{"compound": "ZrCuSiAs", "space_group": "P4/nmm", "system": "neutral arsenic antisite on the copper site, 32-atom supercell, elemental reference states", "method": "PBEsol", "formation enthalpy [eV]": 2.5}
{"compound": "KAlMo2O8", "space_group": "P-3m1", "system": "neutral Mo vacancy, 36-atom cell, from the pure elements", "method": "vdW-DF-cx", "remark": "doubtful: it includes the strain energy of another functional's geometry", "formation enthalpy [eV]": 12.0}
{"compound": "AlN", "system": "neutral vacancy on the aluminum sublattice, Al-rich environment, 36 atoms per supercell", "method": "PBEsol", "formation enthalpy [eV]": 9.6}
{"compound": "chalcopyrite CdSnAs2", "system": "neutral cadmium antisite on the arsenic site, 32-atom supercell, elemental reference states", "method": "PBEsol", "remark": "doubtful", "formation enthalpy [eV]": 1.1}
{"compound": "alpha-Na2MgPb", "system": "neutral native lead interstitial, 32-atom supercell, elemental reference states", "method": "LDA", "remark": "doubtful: it includes the strain energy of another functional's geometry", "formation enthalpy [eV]": 0.4}
{"compound": "ZrSnS2Se2", "space_group": "Pm", "system": "neutral sulfur antisite on the selenium site (next to 2 Sn and 1 Zr), 24-atom supercell, elemental reference states", "method": "PET-OMat-S (machine-learned potential)", "remark": "doubtful: it includes the strain energy of another functional's geometry", "formation enthalpy [eV]": -0.2}
{"compound": "Mg2CdZn3O6", "space_group": "Cm", "system": "neutral Cd-on-Mg antisite (site 1 of 2), 24-atom cell, from the pure elements", "method": "AM05", "remark": "doubtful: it includes the strain energy of another functional's geometry", "formation enthalpy [eV]": 3.3}
{"compound": "Na2O", "space_group": "Fm-3m", "system": "neutral vacancy on the sodium sublattice, O-rich environment, 48 atoms per supercell", "method": "PBE", "formation enthalpy [eV]": 0.4}
{"compound": "LaYO3", "space_group": "P1", "system": "neutral hydrogen interstitial, 30-atom supercell, elemental reference states", "method": "PBE", "formation enthalpy [eV]": 2.0}
{"compound": "Ti5SiN8", "space_group": "I-4", "system": "neutral Li interstitial, 28-atom cell, from the pure elements", "method": "PBE", "formation enthalpy [eV]": 0.1}
{"compound": "tetragonal CsAuCl3 perovskite", "space_group": "I4/mmm", "system": "neutral native chlorine interstitial, 30-atom supercell, elemental reference states", "method": "PBE+D3", "remark": "doubtful: it includes the strain energy of another functional's geometry", "formation enthalpy [eV]": 1.0}
{"compound": "MoTaS4", "space_group": "P-6m2", "system": "neutral tantalum antisite on the molybdenum site, 24-atom supercell, elemental reference states", "method": "rev-vdW-DF2", "formation enthalpy [eV]": -0.6}
{"compound": "2H-Ge", "system": "neutral hydrogen interstitial, 36-atom supercell, elemental reference states", "method": "PBEsol", "formation enthalpy [eV]": 1.3}
{"compound": "Cd2Zn2S3Se", "space_group": "P3m1", "system": "neutral vacancy on the selenium sublattice, 32-atom supercell, elemental reference states", "method": "PBEsol", "formation enthalpy [eV]": 3.7}
{"compound": "LaGaSc2O6", "space_group": "R3", "system": "neutral vacancy on the scandium sublattice (site 2 of 2), 40-atom supercell, elemental reference states", "method": "r2SCAN", "remark": "doubtful: it includes the strain energy of another functional's geometry", "formation enthalpy [eV]": 13.7}
{"compound": "HfSSe", "space_group": "Cm", "system": "neutral vacancy on the selenium sublattice (site 3 of 3), 27-atom supercell, elemental reference states", "method": "PBE+D3(BJ)", "formation enthalpy [eV]": 3.5}
{"compound": "GaAlP2", "space_group": "R3m", "system": "neutral gallium antisite on the aluminum site (site 1 of 2), 32-atom supercell under -2.4% (0001) biaxial strain ({111} of the parent cubic lattice), pure-element chemical potentials", "method": "PBE", "remark": "doubtful: it includes the strain energy of another functional's geometry", "formation enthalpy [eV]": 0.5}
{"compound": "In3Ga2Sb2As3", "space_group": "Cm", "system": "neutral indium antisite on the gallium site (next to 1 As and 3 Sb), 30-atom supercell, elemental reference states", "method": "LDA", "remark": "doubtful: it includes the strain energy of another functional's geometry", "formation enthalpy [eV]": 0.0}
{"compound": "TaNb3N4", "space_group": "Pmm2", "system": "neutral Nb vacancy (site 3 of 3), 32-atom cell, from the pure elements", "method": "r2SCAN", "formation enthalpy [eV]": 2.3}
{"compound": "In5P2As3", "space_group": "Imm2", "system": "neutral In vacancy (next to 4 As), 30-atom cell, from the pure elements", "method": "PBE", "formation enthalpy [eV]": 3.3}
{"compound": "Mo2SSeTe2", "space_group": "P3m1", "system": "neutral Te vacancy (site 2 of 2), 24-atom cell, from the pure elements", "method": "LDA", "remark": "doubtful: it includes the strain energy of another functional's geometry", "formation enthalpy [eV]": 2.5}
{"compound": "inverse perovskite LiBaF3", "system": "neutral vacancy on the fluorine sublattice, 40-atom supercell, elemental reference states", "method": "r2SCAN", "formation enthalpy [eV]": 7.0}
{"compound": "YSc5N6", "space_group": "P-3m1", "system": "neutral vacancy on the nitrogen sublattice (site 3 of 3), 36-atom supercell, elemental reference states", "method": "PBEsol", "formation enthalpy [eV]": 3.2}
{"compound": "InAlO3", "space_group": "R3m", "system": "neutral In interstitial, 35-atom cell, from the pure elements", "method": "SevenNet-l3i5 (machine-learned potential)", "formation enthalpy [eV]": 5.1}